[DFT-r2SCAN] InSn2V9 (P42/mmc), (112) surface: surface energy = 2.13 J/m²
[DFT-r2SCAN] Ge3La2Li2 (Cmcm), (001) surface: surface energy = 0.92 J/m²
[DFT-r2SCAN] beta-Mg2O4Si, (121) surface: surface energy = 1.74 J/m²
[DFT-PBEsol] Fe7B3 (P63mc), (10-11) surface: surface energy = 3.03 J/m²
[r2SCAN+rVV10] Hg7MgTe8 (R3m), (11-20) surface: surface energy = 0.29 J/m²
[DFT-r2SCAN] L12-ordered IrMn3, (111) surface: surface energy = 1.93 J/m²
[r2SCAN+U] MnFeF5 (Pmma), (100) surface: surface energy = 0.46 J/m²
[DFT-r2SCAN] Ga2O3 (C2/m), (311) surface (remark: perhaps lowered by a distortion): surface energy = 0.59 J/m²
[r2SCAN+rVV10] MoS4 (P1), (010) surface: surface energy = 0.11 J/m²
[DFT-r2SCAN] C2Hf3N (P-3m1), (01-13) surface: surface energy = 2.17 J/m²
[DFT-r2SCAN] CsCl-type OSr, (211) surface (remark: perhaps lowered by a distortion): surface energy = 0.51 J/m²
[DFT-r2SCAN] Ag4O5Te (I4/m), (101) surface (remark: may be polar): surface energy = 0.83 J/m²
[DFT-r2SCAN] BeN2Si (P3m1), (01-12) surface: surface energy = 1.73 J/m²
[DFT-r2SCAN] B4N2O3 (Fdd2), (100) surface: surface energy = 3.10 J/m²
[DFT-r2SCAN] Ag2AsCuS4 (I-42m), (101) surface: surface energy = 0.30 J/m²
[DFT-r2SCAN] Cs7S12Sc4V (P3m1), (10-11) surface: surface energy = 0.23 J/m²
[r2SCAN+rVV10] AgHg2InTe4 (P-42m), (001) surface: surface energy = 0.22 J/m²
[r2SCAN+rVV10] CuSbSe2 (P3m1), (01-13) surface: surface energy = 0.37 J/m²
[DFT-r2SCAN] AlGeMn2Y (I4mm), (105) surface: surface energy = 1.38 J/m²
[DFT-r2SCAN] AsGa2Pt3 (Pnma), (011) surface: surface energy = 1.14 J/m²
[DFT-r2SCAN] BiHfIrPt3Sb3Sc3 (R3m), (10-11) surface (remark: may be polar): surface energy = 1.46 J/m²
[DFT-r2SCAN] AlH4Y3 (P4/mmm), (100) surface: surface energy = 1.33 J/m²
[DFT-r2SCAN] YPaIr (Pnma), (101) surface: surface energy = 1.31 J/m²
[DFT-r2SCAN] LiLu2N8NaO24 (P1), (110) surface (remark: perhaps lowered by a distortion): surface energy = 0.42 J/m²
[DFT-r2SCAN] Al2O5Si (C2/c), (31-4) surface: surface energy = 1.56 J/m²
[DFT-r2SCAN] Co4Ni (P21/m), (11-3) surface: surface energy = 2.53 J/m²
[DFT-r2SCAN] B6Co6CrMn4V (Amm2), (111) surface: surface energy = 2.89 J/m²
[DFT-r2SCAN] MnTe2 (Fd-3m), (211) surface: surface energy = 0.38 J/m²
[DFT-r2SCAN] ZrNi2 (Fd-3m), (331) surface, no spin: surface energy = 2.13 J/m²
[r2SCAN+rVV10] defect stannite Ga2Se4Zn (I-42m), (001) surface: surface energy = 0.63 J/m²
[DFT-r2SCAN] BCo2Fe (Pnma), (011) surface: surface energy = 2.67 J/m²
[r2SCAN+D4] ILa4O4Sb (P-1), (021) surface: surface energy = 0.75 J/m²